First-principles data

When a C atom (bonded to 3 H and N; one of 8 alike) of intact adsorbed Hf(NMe2)4 on amorphous InGaZnO4 surface at a coverage of 6.9 OH per nm² (coverage = 0.86/nm2) is calculated with PBEsol ΔSCF on r2SCAN+rVV10 geometries (remark: its lab check passed, but had no case like this; one small patch, and a learned potential made the glass; the surface is metastable, as it has a lower form), the core-level C 1s binding energy (from the vacuum level of the adsorbate-free surface, calibrated to one measured line) is 290.37 eV.
When a C atom (bonded to N and 3 C; C-N 1.49 Å, C-C 1.53 Å) of intact adsorbed SiH2(NHtBu)2 on clean Si-Co-Si trilayer-terminated CoSi2(111) (coverage = 0.91/nm2) is calculated with PBEsol ΔSCF on r2SCAN+rVV10 geometries (remark: its lab check passed, but had no case like this; at best metastable, as a reacted form is lower; the hole is probably overscreened in this small cell), the core-level C 1s binding energy (from the Fermi level, calibrated to one measured line) is 286.37 eV.
When a C atom (bonded to 3 H and Ga) of gaseous methylgallium (GaMe) (in the isolated-molecule limit) is calculated with RPBE ΔSCF on r2SCAN+rVV10 geometries (remark: its lab check passed, but lacked some of these elements), the core-level C 1s binding energy (from the vacuum level, calibrated to one measured line) is 289.26 eV and the core-level C 1s binding-energy shift (relative to C bonded to 4 H in gaseous CH4) is -1.58 eV.
We ran RPBE ΔSCF on r2SCAN+rVV10 geometries on a C atom (bonded to O and Co, and to Si and Ti of the surface) of intact adsorbed CoCp(CO)2 on clean C54-TiSi2(001) (coverage = 0.64/nm2) (remark: its lab check passed, but had no case like this; the thin slab distorts; the surface is metastable, as it has a lower form; at best metastable, as a reacted form is lower; a bond of the surface opens) and found that its core-level C 1s binding energy (from the Fermi level, calibrated to one measured line) is 285.10 eV.
We ran r2SCAN ΔSCF on r2SCAN+rVV10 geometries on a C atom (bonded to 2 H and 2 C) of intact adsorbed Si(nPr)(OMe)3 on uncovered (111) face of copper (coverage = 0.67/nm2) (remark: its lab check passed, but had no case like this) and found that its core-level C 1s binding energy (from the Fermi level, calibrated to one measured line) is 284.95 eV.
When a C atom (bonded to H, N and 2 C; one of 2 alike) of intact adsorbed SiH3(NiPr2) on hydroxylated monoclinic HfO2(-111), with 2.3 terminal OH and 2.3 bridging OH per nm² (coverage 0.76 per nm²) is calculated with r2SCAN ΔSCF on r2SCAN+rVV10 geometries (remark: its lab check passed, but had no case like this), the core-level C 1s binding energy (from the vacuum level of the adsorbate-free surface, calibrated to one measured line) is 290.54 eV.
We ran RPBE ΔSCF on r2SCAN+rVV10 geometries on a C atom (bonded to H and 2 N; one of 3 alike) of gaseous tris(N,N'-diisopropylformamidinato)indium (In(iPr-fmd)3) (in the isolated-molecule limit) (remark: its lab check passed, but lacked some of these elements) and found that its core-level C 1s binding energy (from the vacuum level, calibrated to one measured line) is 291.04 eV and its core-level C 1s binding-energy shift (relative to C bonded to 4 H in gaseous CH4) is 0.20 eV.
When a C atom (in C6H19HfN4; bonded to 2 H, N and C; one of 2 alike) of the adsorbed product of the step O-Hf(NEtMe)3* + N2H4 → O-Hf(NEtMe)2(NHNH2)* + HNEtMe (earlier: Hf(NEtMe)4 binds at O-H and loses NEtMe as HNEtMe) on (101) face of alpha-cristobalite SiO2 carrying 4.9 hydroxyls per square nanometre as single silanols (coverage = 0.61/nm2) is calculated with r2SCAN ΔSCF on r2SCAN+rVV10 geometries (remark: its lab check passed, but had no case like this; the product may have lower forms), the core-level C 1s binding energy (from the vacuum level of the adsorbate-free surface, calibrated to one measured line) is 290.75 eV.
We ran HSE06 ΔSCF on r2SCAN+rVV10 geometries on a C atom (bonded to 3 H and C; one of 2 alike) of intact adsorbed iPrOH on amorphous Al2O3 surface at a coverage of 7.2 OH per nm² (coverage = 0.90/nm2) (remark: one small patch, and a learned potential made the glass; the surface is metastable, as it has a lower form) and found that its core-level C 1s binding energy (from the vacuum level of the adsorbate-free surface, calibrated to one measured line) is 290.74 eV.
We ran HSE06 ΔSCF on r2SCAN+rVV10 geometries on a C atom (in C3H9Si; bonded to 3 H and Si; one of 3 alike) of the adsorbed product of the step O-H* + SiMe3(NMe2) → O-SiMe3* + HNMe2 on OH-terminated anatase TiO2(001) (4.7 terminal OH nm⁻²) (coverage = 0.78/nm2) (remark: its lab check passed, but had no case like this; the real surface's full reconstruction is left out; the product may have lower forms) and found that its core-level C 1s binding energy (from the vacuum level of the adsorbate-free surface, calibrated to one measured line) is 289.22 eV.
When a C atom (bonded to 2 H and 2 C) of intact adsorbed EtCOOH on clean RuAl(110) (coverage = 1.00/nm2) is calculated with PBEsol ΔSCF on r2SCAN+rVV10 geometries (remark: its lab check passed, but had no case like this), the core-level C 1s binding energy (from the Fermi level, calibrated to one measured line) is 285.12 eV.
When a C atom (in C2H5Zn; bonded to 2 H, C and Zn) of the adsorbed product of the step O-H* + ZnEt2 → O-ZnEt* + C2H6 on hydroxylated (0001) surface of wurtzite ZnO with 5.6 bridging OH groups per nm² (coverage = 0.92/nm2) is calculated with r2SCAN ΔSCF on r2SCAN+rVV10 geometries (remark: its lab check passed, but had no case like this; the slab has an unscreened polarization field; the slab's own field lowers the top's lines by roughly 0.2 eV against the substrate's; the product may have lower forms), the core-level C 1s binding energy (from the vacuum level of the adsorbate-free surface, calibrated to one measured line) is 287.17 eV.
When a C atom (bonded to 3 H and N; one of 4 alike) of intact adsorbed Hf(NEtMe)4 on pristine (-111) facet of m-ZrO2 (coverage = 0.75/nm2) is calculated with r2SCAN ΔSCF on r2SCAN+rVV10 geometries (remark: its lab check passed, but had no case like this), the core-level C 1s binding energy (from the vacuum level of the adsorbate-free surface, calibrated to one measured line) is 289.98 eV.
We ran r2SCAN ΔSCF on r2SCAN+rVV10 geometries on a C atom (bonded to 2 H, O and C; one of 2 alike) of gaseous tetrahydrofuran (THF) (isolated molecule) and found that its core-level C 1s binding energy (from the vacuum level, calibrated to one measured line) is 291.92 eV, its core-level C 1s binding-energy shift (relative to C bonded to 4 H in gaseous CH4) is 1.08 eV, its initial-state part of the C 1s shift (relative to C bonded to 4 H in gaseous CH4) is 1.69 eV and its final-state (screening) part of the C 1s shift (relative to C bonded to 4 H in gaseous CH4) is -0.61 eV.
We ran r2SCAN ΔSCF on r2SCAN+rVV10 geometries on a C atom (bonded to H, 2 C and Zr; C-C 1.41 to 1.42 Å, C-Zr 2.56 Å; one of 4 alike) of gaseous methoxo(methyl)bis(methylcyclopentadienyl)zirconium (Zr(MeCp)2Me(OMe)) (in the isolated-molecule limit) (remark: its lab check passed, but lacked some of these elements) and found that its core-level C 1s binding energy (from the vacuum level, calibrated to one measured line) is 289.75 eV, its core-level C 1s binding-energy shift (relative to C bonded to 4 H in gaseous CH4) is -1.09 eV, its initial-state part of the C 1s shift (relative to C bonded to 4 H in gaseous CH4) is 0.64 eV and its final-state (screening) part of the C 1s shift (relative to C bonded to 4 H in gaseous CH4) is -1.73 eV.
When a C atom (in C2H5S; bonded to 3 H and C) of reacted EtSH (split into C2H5S (on Rh) and H (on Rh)) on bare Rh(111) (coverage 1.01 per nm²) is calculated with PBEsol ΔSCF on r2SCAN+rVV10 geometries (remark: its lab check passed, but had no case like this; other products may be lower), the core-level C 1s binding energy (from the Fermi level, calibrated to one measured line) is 284.80 eV.
We ran r2SCAN ΔSCF on r2SCAN+rVV10 geometries on a C atom (in C10H9ClHf; bonded to H, 2 C and Hf; one of 7 alike) of reacted HfCp2Cl2 (split into C10H9ClHf (on Mo), H (on Mo) and Cl (on Mo)) on uncovered (110) face of molybdenum (coverage = 0.89/nm2) (remark: its lab check passed, but had no case like this; other products may be lower) and found that its core-level C 1s binding energy (from the Fermi level, calibrated to one measured line) is 285.04 eV.
When a C atom (bonded to 2 H, C and S) of intact adsorbed EtSH on bare InP(110) (coverage 0.68 per nm²) is calculated with HSE06 ΔSCF on r2SCAN+rVV10 geometries (remark: its lab check passed, but had no case like this), the core-level C 1s binding energy (from the vacuum level of the adsorbate-free surface, calibrated to one measured line) is 290.79 eV.
We ran HSE06 ΔSCF on r2SCAN+rVV10 geometries on a C atom (bonded to 3 H and C) of gaseous butanal (isolated molecule) and found that its core-level C 1s binding energy (from the vacuum level, calibrated to one measured line) is 290.80 eV and its core-level C 1s binding-energy shift (relative to C bonded to 4 H in gaseous CH4) is -0.04 eV.
When a C atom (in C6H10; bonded to 2 C, and to Si of the surface) of reacted 3-hexyne (turned into C6H10Cl (with Cl from the slab, on Si)) on 2×1-reconstructed Si(100) slab with both atoms of every dimer singly Cl-terminated (coverage = 0.85/nm2) is calculated with r2SCAN ΔSCF on r2SCAN+rVV10 geometries (remark: other products may be lower), the core-level C 1s binding energy (from the vacuum level of the adsorbate-free surface, calibrated to one measured line) is 289.27 eV.
When a C atom (bonded to 3 H and N; one of 8 alike) of intact adsorbed Sn(NMe2)4 on Ir(111), with a quarter layer of O in fcc hollows (2×2) (coverage 0.98 per nm²) is calculated with r2SCAN ΔSCF on r2SCAN+rVV10 geometries (remark: its lab check passed, but had no case like this; partly dissociated, with a bond stretched by over 18%), the core-level C 1s binding energy (from the Fermi level, calibrated to one measured line) is 284.24 eV.
When a C atom (bonded to H and 2 C; C-C 1.39 Å; the higher in binding energy of 2 such; one of 2 alike) of gaseous benzenethiol (PhSH) (in the isolated-molecule limit) is calculated with r2SCAN ΔSCF on r2SCAN+rVV10 geometries, the core-level C 1s binding energy (from the vacuum level, calibrated to one measured line) is 290.36 eV, the core-level C 1s binding-energy shift (relative to C bonded to 4 H in gaseous CH4) is -0.48 eV, the initial-state part of the C 1s shift (relative to C bonded to 4 H in gaseous CH4) is 0.93 eV and the final-state (screening) part of the C 1s shift (relative to C bonded to 4 H in gaseous CH4) is -1.41 eV.
We ran HSE06 ΔSCF on r2SCAN+rVV10 geometries on a C atom (bonded to 3 H and C; one of 6 alike) of gaseous tris(diethylamido)aluminium (Al(NEt2)3) (isolated molecule) (remark: its lab check passed, but lacked some of these elements) and found that its core-level C 1s binding energy (from the vacuum level, calibrated to one measured line) is 290.11 eV and its core-level C 1s binding-energy shift (relative to C bonded to 4 H in gaseous CH4) is -0.73 eV.
When a C atom (bonded to 3 H and C; one of 2 alike) of intact adsorbed SiMe3(NEt2) on uncovered (0001) face of ruthenium (coverage = 0.99/nm2) is calculated with r2SCAN ΔSCF on r2SCAN+rVV10 geometries (remark: its lab check passed, but had no case like this; the hole is probably overscreened in this small cell; a charge-transfer final state, so the main line may lie higher), the core-level C 1s binding energy (from the Fermi level, calibrated to one measured line) is 285.40 eV.